DFT results

Ti₂RuNiGe₂ (Pmn2₁, No. 31), (100) slab, 11.4 Å slab / GGA-PBEsol / DOS near EF (about ±0.2 eV): 0.874 states/eV per atom
TaMn₂Si (Fm3̄m, No. 225), gallium incorporated on the silicon sublattice, site fraction 1/8 / PBEsol+DMFT / maximum long-time d-shell magnetic moment in the paramagnetic phase: 0.474 μB / maximum short-time (τ = 0) d-shell moment: 1.876 μB
V₂FePt₆ (P6̄2m, No. 189) / r²SCAN (remark: not the ground state) / volume per atom: 14.4 Å^3/atom
MgPdGa (P6̄m2, No. 187), neutral magnesium-on-gallium antisite, 36-site supercell, all Δμ = 0 relative to the elemental phases / r²SCAN / E_form: 0.31 eV
Sc₂S₃ (Fddd, No. 70), tin incorporated on the sulfur sublattice (site 1 of 2), site fraction 1/24 / r²SCAN / M_tot per cell: 2 μB / maximum local spin moment: 0.530 μB
Ga₃AlP₂Sb₂ (P3m1, No. 156), neutral phosphorus-on-aluminum antisite, 32-site supercell, all Δμ = 0 relative to the elemental phases / HSE (remark: doubtful: it includes the strain energy of another functional's geometry) / E_form: 2.30 eV
TaC (I4/mmm, No. 139), boron incorporated on the carbon sublattice, -1.6% (001) epitaxial strain, dopant fraction 1/16 / PET-OMAD-S (machine-learned potential) / substitutional energy: 0.18 eV
HfTa2Nb5N8 (P1), neutral N vacancy (site 2 of 8), 32-atom cell / r²SCAN / mean outward displacement of first-shell atoms from the defect site: -0.006 Å / largest atomic shift in the host crystal: 0.042 Å
Mo₃SnS₇Te (P3m1, No. 156), scandium incorporated on the molybdenum sublattice (site 1 of 3), site fraction 1/9 / rVV10 / substitutional energy: -1.20 eV
NiAl₁₂ (Im3̄, No. 204) / MACE-MPA-0 (machine-learned potential) (remark: without LO-TO splitting) / highest optical phonon frequency at Γ: 294 cm-1
Sr₂ZnWO₆ (I4/m, No. 87), (100) slab, 5.5 Å slab / LDA / E_vac − E_CBM: 1.85 eV
Nb5Bi (Cmmm) / GGA-PBEsol / volume per atom: 18.5 Å^3/atom